DFT results

## strontium indium phosphide Sr$_{3}$In$_{2}$P$_{4}$ in Pnnm, No. 58, In-site Mg (MgIn)
hybrid DFT (HSE06) results
remark: further charges may be stable
(0/-) level relative to the valence band maximum: 0.02 eV
(0/-) level's depth below the conduction band minimum: 1.31 eV

## yttrium tungsten nitride YWN$_{3}$ in P2$_{1}$/m, No. 11, N monovacancy (VN), Wyckoff position 2e at (0.56, 0.25, 0.66)
r²SCAN with HSE06 band edges results
remark: further charges may be stable
(3+/2+) level relative to the valence band maximum: 1.48 eV
(3+/2+) level's depth below the conduction band minimum: 0.90 eV
(2+/+) level relative to the valence band maximum: 1.59 eV
(2+/+) level's depth below the conduction band minimum: 0.80 eV

## BaMgF4 in Cmc21, interstitial F
r²SCAN with HSE06 band edges results
(+/0) level relative to the valence band maximum: 1.23 eV
(+/0) level's depth below the conduction band minimum: 8.08 eV
(0/-) level relative to the valence band maximum: 2.51 eV
(0/-) level's depth below the conduction band minimum: 6.80 eV

## GaAl3N4 in Cm, N on Al's site, site 2a at 0.5 0 0.5
r²SCAN with HSE06 band edges results
remark: further charges may be stable
(-/2-) level relative to the valence band maximum: 3.48 eV
(-/2-) level's depth below the conduction band minimum: 1.41 eV
(2-/3-) level relative to the valence band maximum: 3.96 eV
(2-/3-) level's depth below the conduction band minimum: 0.93 eV

## barium aluminum fluoride Ba$_{3}$Al$_{2}$F$_{12}$ in Pnnm, No. 58, F monovacancy (VF), Wyckoff site 4g, x = 0.04, y = 0.86, z = 0
DD-RSH-CAM results
(+/0) level relative to the valence band maximum: 9.76 eV
(+/0) level's depth below the conduction band minimum: 3.24 eV
(0/-) level relative to the valence band maximum: 11.16 eV
(0/-) level's depth below the conduction band minimum: 1.83 eV

## silver indium gallium oxide Ag$_{2}$InGaO$_{4}$ in P-3m1, No. 164, O-site F (FO), Wyckoff 2d, x = 1/3, y = 2/3, z = 0.42
hybrid DFT (HSE06) results
(+/0) level relative to the valence band maximum: 1.70 eV
(+/0) level's depth below the conduction band minimum: 0.05 eV

## copper beryllium gallium selenide CuBeGaSe$_{3}$ in Cm, No. 8, Se-site F (FSe), position 2a, x/a = 0.49, y/b = 0, z/c = 0.73
hybrid DFT (HSE06) results
remark: further charges may be stable
(+/-) level relative to the valence band maximum: 0.82 eV
(+/-) level's depth below the conduction band minimum: 0.97 eV

## Ag6Mo10O33 in P-1, O vacancy, site 2i at 0.11 0.67 0.02
hybrid DFT (HSE06) results
remark: further charges may be stable
(2+/0) level relative to the valence band maximum: 2.10 eV
(2+/0) level's depth below the conduction band minimum: 1.02 eV

## zircon-type HfSiO$_{4}$, Si-site P (PSi)
PBE0 results
remark: some electrons of P_Si(-3) may be the host's own; some electrons of P_Si(-5) may be the host's own; P_Si(-5) may not be converged
(3-/5-) level relative to the valence band maximum: 7.28 eV

## C$_{9}$H$_{8}$O$_{4}$S in P-1, No. 2, O monovacancy (VO), crystallographic site 2i, (x, y, z) = (0.24, 0.61, 0.89)
hybrid DFT (HSE06) results
(0/-) level relative to the valence band maximum: 3.23 eV
(0/-) level's depth below the conduction band minimum: 0.11 eV

## Sr6TiO8 in Fm-3m, Al on Ti's site
hybrid DFT (HSE06) results
(0/-) level relative to the valence band maximum: 0.89 eV
(0/-) level's depth below the conduction band minimum: 3.85 eV

## Tb$_{3}$ONSe$_{2}$ in C2/m, No. 12, Se monovacancy (VSe), crystallographic site 4i, (x, y, z) = (0.37, 0, 0.53)
DD-RSH-CAM results
remark: further charges may be stable; 4f levels left out
(2+/+) level relative to the valence band maximum: 2.01 eV
(2+/+) level's depth below the conduction band minimum: 1.27 eV
(+/0) level relative to the valence band maximum: 2.68 eV
(+/0) level's depth below the conduction band minimum: 0.60 eV

## BaTiF6 in R-3m, F vacancy
hybrid DFT (HSE06) results
(+/0) level relative to the valence band maximum: 5.37 eV
(+/0) level's depth below the conduction band minimum: 1.35 eV

## cadmium zinc selenide CdZnSe$_{2}$ in I-42d, No. 122, interstitial Se (Se$_{\mathrm{i}}$)
hybrid DFT (HSE06) results
(2+/+) level relative to the valence band maximum: 0.28 eV
(2+/+) level's depth below the conduction band minimum: 1.63 eV
(+/0) level relative to the valence band maximum: 0.40 eV
(+/0) level's depth below the conduction band minimum: 1.51 eV

## wurtzite GaN, Ga-site Na (NaGa)
hybrid DFT (HSE06) results
(+/0) level relative to the valence band maximum: 0.62 eV
(+/0) level's depth below the conduction band minimum: 2.58 eV
(0/-) level relative to the valence band maximum: 0.90 eV
(0/-) level's depth below the conduction band minimum: 2.30 eV
(-/2-) level relative to the valence band maximum: 1.26 eV
(-/2-) level's depth below the conduction band minimum: 1.94 eV

## Hg$_{3}$Se$_{2}$Cl$_{2}$ in I2$_{1}$3, No. 199, H at an interstitial site (H$_{\mathrm{i}}$)
hybrid DFT (HSE06) results
(+/-) level relative to the valence band maximum: 2.54 eV
(+/-) level's depth below the conduction band minimum: 0.35 eV